Simulation summary

Task: estimate the DFT (r2SCAN) result for Ag₂Pt₂O₇ (Fd3̄m).
Answer: real part ε1 of the complex permittivity for 633 nm light -0.74 and imaginary part of the dielectric function at 633 nm 5.5

Q: What does DFT (r2SCAN) give for Hf₂Ir₃Pt₃ (Pmmm)?
A: The real part ε1 of the complex permittivity for 633 nm light is 9.8 and the imaginary part of the dielectric function at 633 nm is 20.

Task: estimate the DFT (r2SCAN) result for ZrNb2Ga (Cmcm).
Answer: real part ε1 of the complex permittivity for 633 nm light -3.5 and imaginary part of the dielectric function at 633 nm 23

Q: What does DFT (r2SCAN) give for BaIn₂Sn (P2₁/m)?
A: The real part ε1 of the complex permittivity for 633 nm light is 2.6 and the imaginary part of the dielectric function at 633 nm is 24.

Q: What does DFT (r2SCAN) give for Hf₂Zn₂In (Cmmm)?
A: The real part ε1 of the complex permittivity for 633 nm light is 3.4 and the imaginary part of the dielectric function at 633 nm is 21.

Q: What does DFT (r2SCAN) give for Ba₂CuGe₂Si (Fmmm)?
A: The real part ε1 of the complex permittivity for 633 nm light is 7.5 and the imaginary part of the dielectric function at 633 nm is 14.

Q: What does r2SCAN+U give for RbV₃F₉ (P6/mmm)?
A: The real part ε1 of the complex permittivity for 633 nm light is 1.9 and the imaginary part of the dielectric function at 633 nm is 0.02.

Q: What does DFT (r2SCAN) give for Ga₆Sn (P4/nbm)?
A: The real part ε1 of the complex permittivity for 633 nm light is -53 and the imaginary part of the dielectric function at 633 nm is 33.

Q: What does DFT (r2SCAN) give for MoPd (Pmma)?
A: The real part ε1 of the complex permittivity for 633 nm light is 0.22 and the imaginary part of the dielectric function at 633 nm is 33.

Q: What does DFT (r2SCAN) give for HfRh (Immm)?
A: The real part ε1 of the complex permittivity for 633 nm light is 3.8 and the imaginary part of the dielectric function at 633 nm is 22.

Q: What does DFT (r2SCAN) give for CrMn₂ (P3̄m1)?
A: The real part ε1 of the complex permittivity for 633 nm light is 1.1 and the imaginary part of the dielectric function at 633 nm is 5.4.

Task: estimate the DFT (r2SCAN) result for SrCr2P2 (I4/mmm).
Answer: real part ε1 of the complex permittivity for 633 nm light 4.2 and imaginary part of the dielectric function at 633 nm 8.4

Task: estimate the DFT (r2SCAN) result for La3N2Br (P63/mmc).
Answer: real part ε1 of the complex permittivity for 633 nm light -0.61 and imaginary part of the dielectric function at 633 nm 2.4

Q: What does r2SCAN+rVV10 give for PrSbTe (P4/nmm)?
A: The real part ε1 of the complex permittivity for 633 nm light is 3.7 and the imaginary part of the dielectric function at 633 nm is 5.5.

Task: estimate the DFT (r2SCAN) result for ScAg2Sn (Pmmn).
Answer: real part ε1 of the complex permittivity for 633 nm light -1.6 and imaginary part of the dielectric function at 633 nm 20

Q: What does r2SCAN+rVV10 give for NaCl-type praseodymium phosphide?
A: The real part ε1 of the complex permittivity for 633 nm light is 6.7 and the imaginary part of the dielectric function at 633 nm is 8.8.